DFT results

compound & symmetry & system & experiment & functional & remark & result \\
\hline
AuNiCu4Ga4 & P4mm & - & - & DFT-PBEsol & - & volumetric mass density 9.694 g cm⁻³; ⟨d$_{NN}$⟩ 2.523 Å; lattice constant a 3.163 Å; unit-cell edge length c 13.51 Å; Au-site bond length averaged over the 14 nearest neighbours 2.896 Å \\
BaSrTi2O6 & Imm2 & -1.5% biaxial strain in the (001) plane & - & MACE-MPA-0 (machine-learned potential) & - & total energy per atom referenced to zero strain 6.265 meV atom⁻¹; average of the two in-plane principal stresses (tension taken as positive) -5.330 GPa \\
Fe$_{2}$NaF$_{7}$ & Cmmm & - & - & PBE+U & - & theoretical E$_{g}$ sampled on the k-grid (possibly larger than the full-zone gap, set to 0 when less than 0.1 eV) 3.54 eV \\
W$_{3}$TaS$_{2}$Se$_{6}$ & Pm & - & - & GFN1-xTB (tight binding) & - & electronic density of states near the Fermi level (within about 0.4 eV) 0.273 states/eV per atom \\
Nowotny–Juza ZnLiP & - & +2.25% [110] uniaxial strain & unstrained ZnLiP (zincblende, F-43m): static permittivity = 9.6 & DFT-PBEsol & - & total (electronic + ionic) dielectric constant 15.7 \\
Li$_{2}$HCl & P4/mbm & - & - & DFT-PBE & without LO-TO splitting & highest Γ-point phonon frequency 889 1/cm \\
Ni$_{3}$Co$_{3}$GeSi$_{2}$ & Pm & lattice fixed to that of Pd$_{3}$Ni$_{3}$GeSi$_{2}$ & - & DFT (LDA) & - & magnetization M 0.26 μ_B/atom \\
HfMg$_{2}$SiO$_{6}$ & R3 & uniaxial ε_[0001] = +2.4%, ε$_{⊥}$ = 0 & - & HSE06@PBE & - & theoretical minimum direct band gap 6.563 eV \\
Zn$_{3}$Cd$_{3}$MgO$_{7}$ & Cm & uniaxial ε_[001] = +1.6%, ε$_{⊥}$ = 0 & - & DFT-PBE & - & hole eff. mass (directional harmonic avg.) 0.257 mₑ; total energy per atom referenced to zero strain 1.769 meV atom⁻¹; tension-positive uniaxial stress 2.767 GPa \\
PtPd2NiSi4 & Pm & -1.5% biaxial strain in the (001) plane & - & DFT-PBE & - & electronic density of states near the Fermi level (within about 0.2 eV) 0.325 states/eV per atom; total energy per atom referenced to zero strain 4.657 meV atom⁻¹; average of the two in-plane principal stresses (tension taken as positive) -3.486 GPa \\
simple cubic Sb & - & - & - & DFT-PBEsol & doubtful & electronic density of states near the Fermi level (within about 0.2 eV) 0.474 states/eV per atom \\
Co2Cu3 & R-3m & -3% biaxial strain in the (0001) plane & - & DFT-PBEsol & - & magnetization M 0.58 μ_B/atom \\
HfNbTi$_2$O$_8$ & C222, No. 21 & - & - & TPSS & doubtful: the average over energy may be far from the value at the Fermi level itself, and can even change the other way & electronic density of states near the Fermi level (within about 0.4 eV) 0.318 states/eV per atom; DOS spin polarization near E$_{F}$ 51.01 % \\
Th$_{2}$AsN$_{2}$ & I4/mmm & 2 GPa & - & DFT-PBEsol & - & volume 19.6 A^3/atom \\
SnGe$_{2}$C & P3m1 & - & - & DFT (LDA) & doubtful: it includes the strain energy of another functional's geometry & formation energy per atom 0.50 eV per atom \\
MoZrN$_{2}$ & P$\bar{6}$m2 & sheared by +3% between the [1$\bar{1}$00] and [11$\bar{2}$0] axes & - & DFT-PBEsol & - & ⟨d$_{NN}$⟩ 2.166 Å; shortest bond length from Mo to its first coordination sphere 2.128 Å; d$_{max}$ from Mo to its first coordination shell 2.156 Å \\
CoAl & Pmm2 & -2.25% uniaxial strain along [001] & - & EAM (force field) & doubtful: it relaxed to a cell whose proportions differ from the given one's by over 8% & volume 11.8 A^3/atom \\
NaAuTe$_{4}$ & P2/c & 4 GPa & - & revPBE & - & theoretical band gap E$_{g}$ 0.23 eV \\
Cu$_{8}$Ni$_{3}$Co & Pm$\bar{3}$m & - & - & DFT-PBE & - & theoretical band gap E$_{g}$ 0.00 eV \\
Nb$_{2}$EuRb$_{2}$O$_{7}$ & I4/mmm & - & - & PBE+U & - & volume 15.7 A^3/atom \\
galaxite (Al$_{2}$MnO$_{4}$) & - & under biaxial strain of -2.4% in the (001) plane & unstrained Al2MnO4 (spinel, Fd-3m): ordered moment = 3.3 μB (for Mn, neutron diffraction) & DFT-PBE & - & highest spin moment of any atom 4.244 μ_B \\
Cu$_{5}$Ni & C2/m & under biaxial strain of +1% in the (001) plane & - & TPSS & - & electronic density of states near the Fermi level (within about 0.2 eV) 0.414 states/eV per atom \\
ordered ZnSn$_{0.5}$Ge$_{0.5}$O$_{3}$ & R3 & under biaxial strain of +1.6% in the (10$\bar{1}$0) plane & - & DFT-PBEsol & - & theoretical band gap E$_{g}$ 1.16 eV \\
zinc-blende AlP & F-43m & +1.6% biaxial strain in the (111) plane, other dimensions held & - & DFT-PBE & - & ⟨d$_{NN}$⟩ 2.397 Å; shortest bond length from Al to its first coordination sphere 2.397 Å; d$_{max}$ from Al to its first coordination shell 2.413 Å \\